Computed values

According to HSE, Ni₂CaO₄ (No. 13) has a calculated band gap of 2.23 eV.

At the r²SCAN+rVV10 level, CuYbCeTe₃ (No. 63) shows an E_above_hull of 80 meV/atom, an E_coh per atom of 4.35 eV/atom, a density ρ of 7.20 g/cm^3 and an energy of formation including the spin-orbit interaction of -1.289 eV/atom.